With MACE-MPA-0 (machine-learned potential), we obtain for ScTi$_5$Zn$_7$ [R3m] a polycrystalline transverse sound velocity of 2.583 km s⁻¹ and a Debye temperature from elastic constants of 342.1 K.